First-principles data

With PBEsol on r2SCAN geometries, we obtain for La on Al's site in NbAl3 (I4/mmm) (the lowest of the inequivalent sites) (remark: not checked against measurements) a solution energy (against bulk La and bulk Al) of 2.97 eV.
Calculations on one NH3 molecule in vitreous TiSi₂O₆ (lowest-energy solute site in one amorphous cell, centred 2.42 Å from the nearest atom of the solute-free host, minimum solute–host separation r(H–O) = 2.17 Å) with r2SCAN+rVV10 (remark: not checked against measurements; a learned potential made the glass; bonds of the glass change) yield a solution energy (from the free gas, negative if bound) of -1.26 eV and a zero-point correction to the solution energy of 0.13 eV.
Calculations on an excess Li atom in non-crystalline Ta₃₉Al₁₄N₄₇ (geometry-optimized from the largest cavities, site average) with r2SCAN (remark: not checked against measurements; a learned potential made the glass) yield a solution energy (against bulk Li) of -0.30 eV.
With optB86b-vdW on r2SCAN geometries, we obtain for the point defect Ruᵢ in hexagonal TaN (P6̄2m, hexagonal) (remark: not checked against measurements; may not be converged with the cell's size) a solution energy (against bulk Ru) of 7.65 eV.
With r2SCAN, we obtain for the point defect Li_V in trigonal V₂N (P3̄1m, trigonal) (remark: not checked against measurements) a solution energy (against bulk Li and bulk V) of 1.23 eV.
Calculations on an excess W atom in non-crystalline Si₄O₅N₂ (net charge +2, Fermi energy at midgap, cell average over ground-state sites) with r2SCAN+rVV10 on r2SCAN geometries (remark: not checked against measurements; a learned potential made the glass) yield a solution energy (against bulk W) of 5.84 eV and a solution energy (against a free W atom) of -2.52 eV.
With PBEsol on r2SCAN geometries, we obtain for Pd on Ti's site in RuTi (Pm-3m) (rich limits set by the pure elements or spontaneous vacancies, ignoring other compounds) (remark: not checked against measurements; may not be converged with the cell's size) a solution energy (Ru-rich, Pd from bulk Pd) of 0.61 eV and a solution energy (Ti-rich, Pd from bulk Pd) of 2.12 eV.
Calculations on the point defect Reᵢ in hexagonal Ti₃SiC₂ (P6₃/mmc, hexagonal) with PBEsol on r2SCAN geometries (remark: not checked against measurements) yield a solution energy (against bulk Re) of 1.93 eV.
With DD-PBE0 on r2SCAN geometries, we obtain for a single Ni impurity atom in low-density glassy SiO₂ (charge state 0, averaged over the lowest-energy site in each cell) (remark: not checked against measurements; the glass is a bond-switching model) a solution energy (against a free Ni atom) of 0.57 eV.
With PBEsol on r2SCAN geometries, we obtain for the point defect Cd_Ta in cubic TaC (Fm3̄m, cubic) (remark: not checked against measurements) a solution energy (against bulk Cd and bulk Ta) of 5.46 eV.
With r2SCAN, we obtain for Sn on Os's site in OsAl (Pm-3m) (remark: not checked against measurements) a solution energy (against bulk Sn and bulk Os) of 1.24 eV.
With r2SCAN+rVV10 on r2SCAN geometries, we obtain for one excess Ti atom in amorphous Si-rich silicon nitride (SiN) hydrogenated to 13 at.% H (net charge +1, Fermi energy at midgap, cell average over ground-state sites) (remark: not checked against measurements; the glass is a bond-switching model) a solution energy (against bulk Ti) of 0.51 eV and a solution energy (against a free Ti atom) of -4.37 eV.